First-principles data

According to r²SCAN+U, Ni₂ZnO₄ (I4₁/a) (at 600 K) has a lattice thermal conductivity of 9.5 W/(m K), an isotopically pure lattice thermal conductivity of 9.6 W/(m K), a lattice thermal conductivity in 100 nm grains of 6.4 W/(m K), a lattice thermal diffusivity of 2.4 mm²/s, an isochoric heat capacity of 3.89 MJ/(m³ K) and a heat capacity weighted anharmonic linewidth percent of frequency of 2.4.